Calculations on GaAl6P2As5 (R3m, No. 160) with SCAN+rVV10 yield a theoretical minimum direct band gap of 1.831 eV.
Calculations on NbTa2Ru3 (Cmmm, No. 65) with r²SCAN+rVV10 yield an atomic volume of 15.8 A^3/atom.
With PBEsol, we obtain for Y2AlSi2 (Immm, No. 71) (under biaxial strain of -1% in the (001) plane) a N(E) within ~0.2 eV of E_F of 0.469 states/eV per atom, an energy relative to the unstrained structure of 2.333 meV atom⁻¹ and a half-trace of the in-plane stress tensor (compression negative) of -1.907 GPa.
Calculations on CaTiIr2Ge (I-4m2, No. 119) with PBEsol yield an in-plane ρ_0 × λ (⊥ c) of 14.53 10⁻¹⁶ Ω m², a (ρλ)_c of 14.63 10⁻¹⁶ Ω m², a Poisson's ratio (Voigt–Reuss–Hill average) of 0.389, a longitudinal sound velocity v_l (polycrystalline) of 4.355 km s⁻¹, a polycrystalline transverse sound velocity of 1.854 km s⁻¹ and a Debye temperature from elastic wave velocities of 237.3 K.
With r²SCAN, we obtain for Cd2Mg3ZnS2Se4 (P1, No. 1) a hole eff. mass (directional harmonic avg.) of 0.462 mₑ, a highest Γ-point phonon frequency of the simulation cell of 350.2 cm-1 and an enthalpy of mixing ΔH_mix from the Imm2 end members CdZn2SSe2 and CdMg2SSe2 of 4.402 meV atom⁻¹.
With PBEsol, we obtain for Co2NiPt3Cu6 (C2/m, No. 12) a magnetic moment per atom of 0.30 μ_B/atom.
Calculations on C (Fd-3m, No. 227) (under biaxial strain of +2.4% in the (110) plane) with SCC-DFTB (tight binding) yield an energy relative to the unstrained structure of 26.95 meV atom⁻¹ and a half-trace of the in-plane stress tensor (compression negative) of 30.02 GPa.
Calculations on Ti3Sn (Cmcm) with r²SCAN yield a N(E) within ~0.2 eV of E_F of 0.881 states/eV per atom.
Calculations on Cd2GeSiAs4 (I-4, No. 82) with SG4 yield an E_form of -0.04 eV atom⁻¹.
Calculations on KGeP (P3m1, No. 156) with r²SCAN yield an effective mass of electrons of 0.29 mₑ.
Calculations on HfRhCuSi2 (I-4m2, No. 119) with MACE-MPA-0 (machine-learned potential) yield a shear modulus (VRH average) of 65.71 GPa, a Young's modulus (Voigt–Reuss–Hill average) of 174.6 GPa, a c11 of 218.8 GPa, a c12 of 129.8 GPa, a c13 of 140.1 GPa and a c33 of 287.8 GPa.
With MN15-L, we obtain for HgSiAsH (P3m1) a hole eff. mass (directional harmonic avg.) of 0.554 mₑ.